Formula, Space group, System, Method, Remark, Result, measured
triclinic V₂AgO₆, #2, -, DFT (PBEsol), -, length of lattice vector a 3.611 Å; cell parameter along the b axis 5.137 Å; c lattice constant 6.916 Å; crystal density 4.213 g/cc; average nearest-neighbour interatomic distance 1.754 Å; separation of the closest pair of atoms 1.656 Å, -
orthorhombic ScCuGa₂, #63, -, optPBE-vdW, -, theoretical bandgap 0.00 eV, -
tetragonal Ti₃V₃C₅N, #123, "oxygen on the carbon site (site 3 of 3), 1 in 20", r2SCAN meta-GGA, "doubtful: the cells may be in different spin or electronic states, so their differences needn't come from the stated change", energy of substitution -4.29 eV, -
hexagonal ZrIrP(101̄0), #189, 5.5 Å film, rev-vdW-DF2, -, WF 3.81 eV, -
C15 TiCo₂, -, "beryllium on the cobalt site, 25% Be", LAK, -, DOS within ~0.4 eV of E_F 0.910 states/eV per atom, -
GaAl4P4As, R3m, "neutral Ga-on-As antisite, 70-atom cell", PBEsol+D3, doubtful, total spin magnetic moment of the cell 0.192 μ_B; max. atomic spin moment m_s 0.025 μ_B, -
monoclinic TiNb₂C₂(110), #15, 4.4 Å film, r2SCAN meta-GGA, -, WF 3.12 eV, -
orthorhombic ordered Si₀.₇₅Ge₀.₂₅, #42, -, r2SCAN meta-GGA, -, maximum zone-centre phonon frequency ω_max of the modelled cell 508.9 cm^-1; alloy formation energy referenced to the I4/mmm phases of silicon and germanium 7.733 meV/atom, -
trigonal Ga₆As₅Sb, #156, -, HISS, -, theoretical max. energy gap near E_F 0.778 eV; theoretical HOMO-LUMO gap 0.778 eV, -
tetragonal CaPdAuGa₂(100), #129, 6.3 Å film, HSE06 hybrid DFT, doubtful, DOS within ~0.2 eV of E_F 0.335 states/eV per atom, -
monoclinic Ni₂MnFe, #5, -, SevenNet-0 (machine-learned potential), -, B_0 100 GPa, -
tetragonal ZrNi₅Si, #123, "platinum on the nickel site (12-fold site), 1 in 20", SOGGA11, -, energy of substitution -1.04 eV, -
Ni7PtAl4, Pm, -, PET-OMat-S (machine-learned potential), -, cell volume per atom 12.0 Å^3/atom, -
PdSnS4, P2/m, "sheet, 2 layers", r2SCAN+D3(BJ), -, conduction band minimum below the vacuum level 5.55 eV, -
tetragonal FePd₂Cu(110), #123, 7.7 Å film, HSE06 hybrid DFT, "doubtful: the cells may be in different spin or electronic states, so their differences needn't come from the stated change", DOS within ~0.2 eV of E_F 0.318 states/eV per atom; spin polarisation in the vicinity of the Fermi level -23.85 %, -
tetragonal Nb₅MoSn₂, #115, "vanadium on the niobium site (site 1 of 2), 5% V", r2SCAN meta-GGA, -, DOS within ~0.4 eV of E_F 0.947 states/eV per atom, -
CaCuP₂, -, "film with its surfaces parallel to the (100) planes, about 10 Å thick (on the ordered crystal's own axes), with Sr for the outermost Ca", DFT (PBEsol), -, theoretical bandgap 0.00 eV, -
rhombohedral Mn₃N₂, #167, -, AM05, doubtful: it includes the strain energy of another functional's geometry, heat of formation -0.32 eV atom⁻¹, "Mn3N2 (η, I4/mmm): formation enthalpy = -0.39722 eV/atom (298 K)"
HgTl, Pm-3m, "(110) surface, 8.0 Å film", vdW-DF, -, surface energy σ 0.36 J/m², -
rhombohedral SbP, #160, -, r2SCAN+D3(BJ), -, length of lattice vector a 3.921 Å; c lattice constant 10.38 Å, -
RbCuO2, Cmcm, -, DFT (PBEsol), -, heat of formation -1.03 eV atom⁻¹, -
monoclinic ordered Cd₀.₂Hg₀.₄Zn₀.₄S, #8, -, HSE06 hybrid DFT, -, alloy formation enthalpy from the Cm parent compounds Hg₃Zn₂S₅ and Cd₃Zn₂S₅ 0.633 meV/atom, -
Mg4SeSTe2, I-4, -, PET-OMat-S (machine-learned potential), -, heat of formation -1.09 eV atom⁻¹, -
orthorhombic PtPd₂Cu(110), #63, 10.8 Å film, r2SCAN meta-GGA, -, surface energy σ 1.98 J/m², -